Calculated properties

Crystal; System; Theory; Remark; Distance of the closest zirconium atom from the vacancy site in the optimised geometry [angstrom]; Distance of the closest oxygen atom from the vacancy site in the optimised geometry [angstrom]; Distance of the closest hafnium atom from the vacancy site in the optimised geometry [angstrom]
a shorted capacitor of polar (Pca21) Hf0.5Zr0.5O2 (111) between Rh(111) electrodes; 6 cation planes thick, ordered alloy, fcc Rh strained to fit the film, abrupt single-domain model, polarization counted from cubic fluorite, polarized from bottom to top, with one O vacancy just above cation plane 4 from the bottom (by its place in the cubic fluorite), on a site that is threefold in the bulk, one per 45 Å², neutral cell; r2SCAN+rVV10; "not checked against measurements; the defect may be spread over several sites"; 2.02; 1.65; 2.26